First-principles data

1. Na4PdPtH4 (P4/mmm): r²SCAN reflectance (450 nm) 41 %, reflectance (550 nm) 45 %, reflectance (633 nm) 48 %, reflectance (650 nm) 47 %
2. Ni2RuIrAl4 (R-3m): r²SCAN reflectance (450 nm) 40 %, reflectance (550 nm) 48 %, reflectance (633 nm) 51 %, reflectance (650 nm) 51 %